With r2SCAN on HSE06 geometries, we obtain for Cd on Ga's site next to interstitial F in wurtzite GaN (P63mc) (charge -1, spin 1/2, about C1 symmetry, nucleus: Ga with 4 N at 1.93 to 1.95 Å, 4.54 Å from the atom with the most spin) (remark: the isotropic part lacks core polarization; in a test radical the isotropic part was over 25% off the all-electron value) a ⁶⁹Ga isotropic hyperfine coupling of 10.7 MHz and a b(⁶⁹Ga) (axial hf term, A∥ = a + 2b) of 4.93 MHz.